Calculated properties

compound	system	method	remark	quadrupole coupling C_Q of ¹⁷O [MHz]	field-gradient asymmetry η
low-density a-InGaZnO₄ model with ρ = 5.24 g·cm⁻³	O atom (bonded to 2 In and 1 Zn; to 2 In and 2 Zn without the defect; 1.92 Å from the defect) at interstitial H (charge +1; as a hydroxyl; nearest metals Zn at 2.6 Å, Zn at 2.6 Å, In at 2.8 Å, In at 2.9 Å and Ga at 3.2 Å)	r2SCAN	such values missed their lab check; a learned potential made the glass	2.71	0.50